DFT results

| Crystal | System | Functional | Remark | log10[k(100 °C)/s⁻¹], starting from the adsorbed state | log10[k(200 °C)/s⁻¹], starting from the adsorbed state | log10[k(300 °C)/s⁻¹], starting from the adsorbed state | log10[k(400 °C)/s⁻¹], starting from the adsorbed state |
|---|---|---|---|---|---|---|---|
| W(110) with an ordered (2×1) O adlayer in triply coordinated sites at θ = 1/2 | reaction H2S → SH* + H* (dissociative adsorption), 1.13 nm² surface cell | transition-state theory on rev-vdW-DF2//r²SCAN+rVV10 | r2SCAN+rVV10 missed its lab check on barriers | 10.0 | 10.4 | 10.7 | 10.9 |